At the PBEsol level, Ag on Mo's site at the 1/2⟨111⟩ edge dislocation in Mo [Im-3m] (Burgers vector 1/2⟨111⟩, line along ⟨112⟩, glide plane (110), one defect per 7.7 Å of line) (remark: the same calculation in r2SCAN missed its lab check in other metals) shows a binding energy to the dislocation (positive = attractive) of 0.96 eV. At the r2SCAN level, interstitial Ni at the Frank partial of interstitial type in Si [Fd-3m] (Burgers vector 1/3⟨111⟩, line along ⟨110⟩, fault plane (111), core structure: 5/7 ring, with every atom fourfold, one defect per 15.4 Å of line) (remark: this method missed its lab check) shows an Eb to the dislocation (Eb > 0 attractive), EF − E_VBM = 0.16 eV of 0.79 eV and an Eb to the dislocation (Eb > 0 attractive), EF − E_VBM = 0.42 eV of 0.79 eV. According to dielectric-dependent r2SCAN hybrid on r2SCAN geometries, B on Si's site at the C core of the basal 30° Shockley partial in carborundum [P6₃mc] (4H polytype, Burgers vector 1/3⟨1-100⟩, line along ⟨11-20⟩, glide plane (0001), core structure: glide set, with its core atoms paired along the line, one defect per 12.3 Å of line) (remark: the same calculation in r2SCAN missed its lab check in Si) has a binding energy to the dislocation in charge state -1 (positive = attractive) of 0.29 eV. According to PBEsol, Al on W's site at the 1/2⟨111⟩ screw dislocation in wolfram [Im3̄m] (b = 1/2⟨111⟩, line direction ⟨111⟩, defect spacing of 8.2 Å along the line) (remark: the same calculation in r2SCAN missed its lab check) has a binding energy to the dislocation (positive = attractive) of 0.48 eV. At the HSE06 on r2SCAN geometries level, Ga on Al's site at the threading screw (c-type) dislocation in aluminium nitride [P6₃mc] (Burgers vector b = [0001], ξ ∥ [0001], most stable core structure found, defect spacing of 10.0 Å along the dislocation line) (remark: the same calculation in r2SCAN missed its lab check in Si) shows an Eb to the dislocation (Eb > 0 attractive), EF − E_VBM = 1.8 eV of 0.27 eV and an Eb to the dislocation (Eb > 0 attractive), EF − E_VBM = 3.94 eV of 0.74 eV. At the HSE06 on r2SCAN geometries level, As on Ga's site at the As core of the 90° Shockley partial in gallium monoarsenide [F4̄3m] (Burgers vector 1/6⟨112⟩, line along ⟨110⟩, glide plane (111), core structure: glide set, with the double-period reconstruction, one defect per 16.0 Å of line) (remark: the same calculation in r2SCAN missed its lab check in Si; includes the potential of a charged line, which depends on the cell) shows a binding energy to the dislocation (positive = attractive) for a mid-gap Fermi level, charge state -2 at the core and +1 in the bulk of 1.16 eV. At the dielectric-dependent r2SCAN hybrid on r2SCAN geometries level, S on N's site at the threading mixed (a+c) dislocation in gallium mononitride [P6₃mc] (1/3⟨11-23⟩(11̄00) slip system, dislocation line along [0001], lowest-energy core configuration found, 1 defect per 10.4 Å of dislocation length) (remark: the same calculation in r2SCAN missed its lab check in Si; may not be converged with the cell's size) shows a binding energy to the dislocation in charge state +1 (positive = attractive) of 2.10 eV. At the RPBE on PBEsol geometries level, S on Ru's site at the prismatic ⟨a⟩ edge dislocation in elemental ruthenium [P6₃/mmc] (b = 1/3⟨11-20⟩, line direction [0001], slip plane (11̄00), one defect per 8.5 Å of dislocation line) (remark: the same calculation in r2SCAN missed its lab check in other metals) shows a binding energy to the dislocation (positive = attractive) of 2.59 eV. According to PBEsol, Os on Rh's site at the 1/2⟨110⟩ 60° dislocation in Rh [Fm-3m] (Burgers vector 1/2⟨110⟩, line along ⟨110⟩, glide plane (111), one defect per 8.0 Å of line) (remark: the same calculation in r2SCAN missed its lab check in other metals; only the best place tried, as it's hardly bound or is repelled) has a binding energy to the dislocation (positive = attractive) of 0.02 eV. At the r2SCAN on RPBE geometries level, Os on Co's site at the basal ⟨a⟩ edge dislocation in cobalt metal [P6₃/mmc] (b = 1/3⟨11-20⟩, line direction ⟨1-100⟩, slip plane (0001), one defect per 8.7 Å of dislocation line) (remark: this method missed its lab check in other metals; this method wrongly puts fcc cobalt below hcp) shows a binding energy to the dislocation (positive = attractive) of 0.12 eV. At the r2SCAN level, B on Ge's site at the perfect screw dislocation in Ge [Fd-3m] (Burgers vector 1/2⟨110⟩, line along ⟨110⟩, core structure: glide set, reconstructed with a double period, one defect per 16.1 Å of line) (remark: this method missed its lab check in Si) shows an Eb to the dislocation (Eb > 0 attractive), EF − E_VBM = 0.05 eV of 0.07 eV and an Eb to the dislocation (Eb > 0 attractive), EF − E_VBM = 0.15 eV of 0.07 eV. At the r2SCAN on RPBE geometries level, interstitial N at the 1/2⟨111⟩ screw dislocation in Fe [Im-3m] (Burgers vector 1/2⟨111⟩, line along ⟨111⟩, one defect per 7.4 Å of line) (remark: this method missed its lab check; functionals differ widely in iron; may be wrong, to judge by measurements) shows a binding energy to the dislocation (positive = attractive) of 0.19 eV.